Computed values

When Hf2S3Se5Zr2 (P3m1) (+3% isotropic strain within the (0001) plane) is calculated with MACE-MPA-0+D3(BJ) (machine-learned potential), the average volume per atom is 24.5 Å3/atom.